Calculated properties

NbNiGe (space group I4/mmm); optB86b-vdW (remark: doubtful: it includes the strain energy of another functional's geometry); E_f: -0.45 eV per atom